Computed values

When a (010) thin film of V$_3$W$_3$Cr$_2$ (approximately 8 Å in thickness, {110}-oriented in the parent tetragonal frame, niobium in place of the outermost vanadium) is calculated with DFT-PBEsol, the density of states within about 0.2 eV of the Fermi energy is 0.840 states/eV per atom.

When a (010) slab of Mg$_8$Ag$_2$In (Imm2, No. 44) (14.2 Å thick) is calculated with DFT (LDA) (remark: doubtful), the density of states within about 0.2 eV of the Fermi energy is 0.456 states/eV per atom.

When Pt substituting for Cd (PtCd) in chalcopyrite CdSiP$_2$ (on 1 of 10 sublattice sites) is calculated with PET-OMat-S (machine-learned potential), the substitution energy is 0.33 eV.

We ran r2SCAN+rVV10 on Mn substituting for W (next to 3 Mo, 4 Ta and 7 W) in Ta2W4Mo (R-3m) (1 in 16) (remark: doubtful: it includes the strain energy of another functional's geometry) and found that its substitution energy is 0.72 eV.

We ran SevenNet-l3i5 (machine-learned potential) on a neutral missing F atom (VF) (5-fold site) in Cs$_2$InF$_5$ (P4/mmm, No. 123) (vs. pure elements, 32 atoms/cell) and found that its formation enthalpy is 3.91 eV.

When a (11$\bar{2}$0) slab of AuSn$_2$Bi (R3m, No. 160) (8.5 Å thick) is calculated with DFT-r2SCAN (remark: doubtful), the density of states within about 0.2 eV of the Fermi energy is 0.576 states/eV per atom.

When a (001) slab of Fe$_3$Co$_2$ (I4/mmm, No. 139) (7.0 Å thick) is calculated with BEEF-vdW, the net magnetization is 2.44 Bohr magnetons per atom.

We ran DFT-r2SCAN on La$_2$HfZrO$_7$ (Imma, No. 74) and found that its lattice constant a is 7.630 Å, its unit-cell parameter b is 7.636 Å and its unit-cell parameter c is 10.79 Å.

When InGaAlSb$_3$ (P3m1, No. 156) is calculated with PET-OMat-S (machine-learned potential), the bulk modulus K is 42 GPa.

We ran r2SCAN+SOC on ordered YSi$_{1.5}$Ge$_{1.5}$ (C2/m, No. 12) and found that its density of states within about 0.4 eV of the Fermi energy is 0.327 states/eV per atom.

When TiVSnS$_6$ (R3, No. 146) is calculated with rev-vdW-DF2, the density of states within about 0.2 eV of the Fermi energy is 0.292 states/eV per atom.

When Fe substituting for vanadium (Fe$_{\mathrm{V}}$) (site 1 of 2) in V$_5$MoSi$_2$ (P$\bar{4}$m2, No. 115) (on 1 of 20 sublattice sites) is calculated with DFT-r2SCAN, the substitution energy is 0.42 eV.

We ran DFT-r2SCAN on a neutral missing O atom (VO) in Sr$_5$Cu$_2$O$_8$ (I4/mmm, No. 139) (vs. pure elements, 45 atoms/cell) and found that its formation enthalpy is 2.71 eV.

When Be substituting for Ge in L12 Ni3Ge (Pm-3m) (1 in 8) is calculated with PET-OMat-S (machine-learned potential), the substitution energy is 0.53 eV.

We ran SOGGA on a neutral Se vacancy (site 1 of 5) in a sheet of InGa5TeSe5 (36-atom cell) and found that its calculated widest band gap in the vicinity of the Fermi level is 0.713 eV and its calculated HOMO-LUMO gap is 0.713 eV.

When a (001) slab of GeTe$_2$ (C2/c, No. 15) (17.2 Å thick) is calculated with DFT-r2SCAN, the calculated band gap is 0.57 eV. Experimentally, GeTe2 (cubic) has an optical gap of 0.7 eV (film, annealed at 200 °C, crystallised, some Te-Te bonds, Tauc plot).

We ran SevenNet-0 (machine-learned potential) on the (100) surface of WPd3 (Pmmn) (6.8 Å film) and found that its γ$_{surf}$ is 2.12 J/m2.

When a neutral Pu vacancy in PuRh2 (Fd-3m) (24-atom cell) is calculated with DFT-PBEsol, the mean outward relaxation of the nearest neighbours around the defect is -0.044 Å and the largest atomic shift in the host crystal is 0.288 Å.

When a (010) slab of Mg$_4$La$_2$PtAg (Amm2, No. 38) (8.8 Å thick) is calculated with DFT-r2SCAN, the density of states within about 0.2 eV of the Fermi energy is 0.677 states/eV per atom.

When Cd substituting for Sb (CdSb) (4-fold site) in La$_2$Pd$_4$AuSb$_3$ (C222, No. 21) (on 1 of 9 sublattice sites) is calculated with r2SCAN+SOC (remark: doubtful: it includes the strain energy of another functional's geometry), the substitution energy is 0.87 eV.

We ran BLYP+D3(BJ) on Bi substituting for Sb (BiSb) in LaAuSb (P6$_3$/mmc, No. 194) (on 1 of 12 sublattice sites) (remark: doubtful: it includes the strain energy of another functional's geometry) and found that its substitution energy is 0.42 eV.

We ran DFT-PBEsol on NaVF$_4$ (P2$_1$/c, No. 14) and found that its largest local spin magnetic moment μ$_{spin}$ is 1.584 μ_B.

When a (10$\bar{1}$0) slab of LaScP$_2$ (R$\bar{3}$m, No. 166) (11.5 Å thick) is calculated with DFT (LDA) (remark: doubtful: it includes the strain energy of another functional's geometry), the γ$_{surf}$ is 1.61 J/m2.

We ran r2SCAN+rVV10 on a neutral missing Mo atom (VMo) in Ta$_3$W$_4$Mo (R3, No. 146) (32-atom simulation cell) and found that its density of states within about 0.4 eV of the Fermi energy is 0.714 states/eV per atom.